gas-phase reaction Cr(CO)5(thf) → Cr(CO)4(thf) + CO, thf: tetrahydrofuran by PBE0-D3(BJ) -> initial-state Cr-C bond length for the ligand that is lost 1.890 Å, total Wiberg-Mayer bond order to the leaving ligand 0.79, relaxed force constant of the bond that breaks 226 N/m, net Bader charge on the leaving group in the reactant -0.23 e, unrelaxed electronic dissociation energy 184 kJ/mol